Computed values

* TaPt (space group Pmma): MACE-MPA-0 (machine-learned potential) lowest zone-centre optic mode frequency (negative when imaginary) 36.90 cm^-1
* Zr2BiSb (zirconium bismuth antimonide) (space group R3m), -0.75% [0001] uniaxial strain: GGA-PBEsol lowest zone-centre optic mode frequency (negative when imaginary) 107.8 cm^-1
* ordered SrZn2Al0.5Ga0.5Ge (space group Amm2): r²SCAN formation energy -0.42 eV atom⁻¹
* intermetallic MgSm2Y (space group P4mm): GGA-PBEsol (remark: doubtful) volume per atom 30.6 Å³/atom
* BaSb2O6 (space group P4/mmm): GGA-PBEsol (remark: without LO-TO splitting) highest optical phonon frequency at Γ 863 cm^-1
* FeTaF6 (iron tantalum fluoride) (space group Fm-3m), -1% [001] uniaxial strain: GGA-PBEsol calculated E_gap 0.00 eV
* RbLi2Sb (rubidium lithium antimonide) (space group R-3m): MN15-L hole effective mass mh* harmonically averaged over directions 0.371 m₀
* AuIn4Sb4As (space group Imm2): GGA-PBEsol formation energy 0.01 eV atom⁻¹
* NbZr2C2N (space group P-3m1): PET-OMAD-S (machine-learned potential) lowest zone-centre optic mode frequency (negative when imaginary) 144.3 cm^-1
* Mg2CdZnO4 (space group P-4m2): evGW0@r²SCAN calculated E_gap 3.43 eV
* CaLuNi2As2 (space group P-3m1): optB86b-vdW (remark: doubtful: it includes the strain energy of another functional's geometry) formation energy -0.94 eV atom⁻¹
* AlHCl (space group I4/mmm), constrained to the InHCl lattice: HSE06+BSE ground-state direct-exciton binding energy 0.748 eV, energy of the first bright exciton 2.634 eV
* InAgSTe (space group I212121): r²SCAN volume per atom 28.9 Å³/atom
* Ta5Si (tantalum silicide) (space group P2/m): HSE12s (remark: doubtful) calculated E_gap 0.00 eV
* intermetallic Sc3Zr (space group Pm-3m): WC electronic density of states near the Fermi level (within about 0.2 eV) 1.618 states/eV per atom
* VS2 (vanadium sulfide) (space group R-3m): HSE06+D3(BJ) volume per atom 17.1 Å³/atom
* LiCa2AgF6 (lithium calcium silver fluoride) (space group R3): GGA-PBEsol formation energy -3.05 eV atom⁻¹
* PtPbF6 (platinum lead fluoride) (space group R-3): r²SCAN stiffness matrix element C13 16.55 GPa, stiffness matrix element C33 36.77 GPa, stiffness matrix element C44 18.78 GPa, isotropic Poisson ratio (VRH) 0.321, longitudinal sound velocity vl (polycrystalline) 2.117 km s⁻¹, vt (polycrystal) 1.086 km s⁻¹
* ordered AlP0.4As0.6 (space group I-4m2), (110)-plane biaxial strain: +2%: HSE calculated E_gap 1.89 eV
* AgCuAl (space group Fmmm): GGA-PBEsol (remark: without LO-TO splitting) highest optical phonon frequency at Γ 319 cm^-1
* intermetallic MgTiGa2 (space group P4/mmm): GGA-PBEsol formation energy -0.35 eV atom⁻¹
* Sn3As4 (tin arsenide) (space group P-43m): HSE (remark: doubtful: it includes the strain energy of another functional's geometry) formation energy -0.06 eV atom⁻¹
* WPtAg (space group P4/nmm): GGA-PBEsol a 2.776 Å, c 12.21 Å, ρ 17.19 g/cc, nearest-neighbor distance averaged over all atoms 2.724 Å
* Rb2P3N3 (space group Fmmm): GGA-PBEsol (remark: doubtful: the gap is so narrow that the bands may be inverted) conduction-band effective mass 0.15 m₀